{"formula": "one H2 molecule on free-standing graphene with a 16-atom hole (four rings, fused as in pyrene) whose 10 rim atoms are replaced by O", "xc": "HSE06-D3(BJ) on r²SCAN+rVV10 geometries", "remark": "r2SCAN+rVV10 missed its lab check on the few such cases measured; partly strain, at r2SCAN+rVV10's lattice constant", "penetration barrier relative to the physisorption minimum [eV]": 0.012}